[GGA-PBE] Y6AlC2Pb in P4/mmm, #123, -1% biaxial strain in the (001) plane: density of states at the Fermi level = 0.302 states/eV per atom
[LAK] layered LiTiO2: density of states at the Fermi level = 0.386 states/eV per atom, mean Fermi velocity = 4.399 10⁵ m/s
[GGA-PBE] TiP-type molybdenum monocarbide, on the lattice of MoN (remark: doubtful): density of states at the Fermi level = 0.333 states/eV per atom
[PBE+D3(BJ)] SnMoSe3Te in P3m1: density of states at the Fermi level = 0.300 states/eV per atom